formula	space group	method	result
sodium indium aluminum fluoride NaIn₂AlF₆	Fm-3m, #225	r2SCAN shifted to the HSE06 gap	direct absorption edge (α = 10 μm⁻¹) 4.35 eV; coefficient of direct absorption for 589 nm light 0.00 per μm; ideal solar cell efficiency for a 0.5 μm thick absorber with direct absorption only 0.0 %
rubidium silver iodide RbAgI₄	C2/m, #12	r2SCAN+rVV10 shifted to the HSE06 gap	direct absorption edge (α = 10 μm⁻¹) 2.12 eV; ideal solar cell efficiency for a 0.5 μm thick absorber with direct absorption only 20.2 %
Ba2LuAuO6	Fm-3m	r2SCAN shifted to the HSE06 gap	direct absorption edge (α = 10 μm⁻¹) 3.41 eV; coefficient of direct absorption for 589 nm light 0.00 per μm; ideal solar cell efficiency for a 0.5 μm thick absorber with direct absorption only 2.4 %
cubic double perovskite BiNaRb₂F₆	-	r2SCAN shifted to the HSE06 gap	direct absorption edge (α = 10 μm⁻¹) 6.53 eV; coefficient of direct absorption for 589 nm light 0.00 per μm; ideal solar cell efficiency for a 0.5 μm thick absorber with direct absorption only 0.0 %
thallium cadmium nickel fluoride Tl₂CdNiF₆	Fm-3m, #225	r2SCAN+U shifted to the HSE06 gap	direct absorption edge (α = 10 μm⁻¹) 5.21 eV; coefficient of direct absorption for 589 nm light 0.00 per μm; ideal solar cell efficiency for a 0.5 μm thick absorber with direct absorption only 0.0 %
Fr2KYbF6	Fm-3m	r2SCAN shifted to the HSE06 gap	direct absorption edge (α = 10 μm⁻¹) 10.26 eV; coefficient of direct absorption for 589 nm light 0.00 per μm; ideal solar cell efficiency for a 0.5 μm thick absorber with direct absorption only 0.0 %
langbeinite-type Mn₂Be₃K₂F₁₂	-	r2SCAN+U shifted to the HSE06 gap	direct absorption edge (α = 10 μm⁻¹) 9.53 eV; coefficient of direct absorption for 589 nm light 0.00 per μm; ideal solar cell efficiency for a 0.5 μm thick absorber with direct absorption only 0.0 %
TaMgLaSrO₆	F-43m, #216	r2SCAN shifted to the HSE06 gap	direct absorption edge (α = 10 μm⁻¹) 5.54 eV; coefficient of direct absorption for 589 nm light 0.00 per μm; ideal solar cell efficiency for a 0.5 μm thick absorber with direct absorption only 0.0 %
rock-salt CaSe	Fm-3m	r2SCAN+rVV10 shifted to the HSE06 gap	direct absorption edge (α = 10 μm⁻¹) 4.09 eV; coefficient of direct absorption for 589 nm light 0.00 per μm; ideal solar cell efficiency for a 0.5 μm thick absorber with direct absorption only 0.0 %
Fr2UBr6	Fm-3m	r2SCAN+U shifted to the HSE06 gap	direct absorption edge (α = 10 μm⁻¹) 5.22 eV; coefficient of direct absorption for 589 nm light 0.00 per μm; ideal solar cell efficiency for a 0.5 μm thick absorber with direct absorption only 0.8 %
francium rubidium scandium bromide Fr₂RbScBr₆	Fm-3m, #225	r2SCAN+rVV10 shifted to the HSE06 gap	direct absorption edge (α = 10 μm⁻¹) 5.09 eV; coefficient of direct absorption for 589 nm light 0.00 per μm; ideal solar cell efficiency for a 0.5 μm thick absorber with direct absorption only 0.0 %
rubidium sodium chromium hydride Rb₂NaCrH₆	Fm-3m, #225	r2SCAN shifted to the HSE06 gap	direct absorption edge (α = 10 μm⁻¹) 5.61 eV; coefficient of direct absorption for 589 nm light 0.00 per μm; ideal solar cell efficiency for a 0.5 μm thick absorber with direct absorption only 0.0 %
thallium strontium uranium oxide Tl₄SrU₃O₁₂	Im-3m, #229	r2SCAN shifted to the HSE06 gap	direct absorption edge (α = 10 μm⁻¹) 4.02 eV; coefficient of direct absorption for 589 nm light 0.00 per μm; ideal solar cell efficiency for a 0.5 μm thick absorber with direct absorption only 0.9 %
yttrium zinc oxide Y₂ZnO₄	Fd-3m, #227	r2SCAN shifted to the HSE06 gap	direct absorption edge (α = 10 μm⁻¹) 5.58 eV; coefficient of direct absorption for 589 nm light 0.00 per μm; ideal solar cell efficiency for a 0.5 μm thick absorber with direct absorption only 0.0 %
Tl2CdCoF6	R-3m	r2SCAN+U shifted to the HSE06 gap	direct absorption edge (α = 10 μm⁻¹) 5.30 eV; coefficient of direct absorption for 589 nm light 0.00 per μm; ideal solar cell efficiency for a 0.5 μm thick absorber with direct absorption only 0.0 %